Calculated properties

Task: estimate the r²SCAN+rVV10 result for Ca2AsBr [R-3m, #166].
Answer: bulk modulus 37 GPa

Task: estimate the DFT-r2SCAN result for Zn2SnGeSb4 [I-4].
Answer: lattice thermal conductivity along a at 300 K by the Boltzmann equation in r2SCAN 12.86 W/(m K), lattice thermal conductivity along b at 300 K by the Boltzmann equation in r2SCAN 12.86 W/(m K), lattice thermal conductivity along c at 300 K by the Boltzmann equation in r2SCAN 12.81 W/(m K), free path beyond which half of the heat is carried at 300 K by the Boltzmann equation in r2SCAN 196.3 nm, mean lattice thermal conductivity with one isotope of each element at 300 K by the Boltzmann equation in r2SCAN 13.14 W/(m K) and share of the heat-carrying phonons' scattering that is by four-phonon collisions at 300 K by the Boltzmann equation in r2SCAN 12.7 %